- amorphous SiO2 with 4.1 OH per nm², C atom (in C2H6NZr; bonded to 3 H and N; one of 2 alike) of the adsorbed product of the step O-H* + (O)2Zr(NMe2)2* → (O)3Zr(NMe2)* + HNMe2 (earlier: Zr(NMe2)4 binds at O-H and loses NMe2 as HNMe2, then the grafted group loses NMe2 as HNMe2 to another O-H), coverage 0.69 per nm²: r²SCAN ΔSCF on r²SCAN+rVV10 geometries (remark: its lab check passed, but had no case like this; one small patch, and a learned potential made the glass; the surface is metastable, as it has a lower form; the product may have lower forms) C 1s binding energy (referenced to the vacuum level of the adsorbate-free surface, calibrated to one measured line) 291.47 eV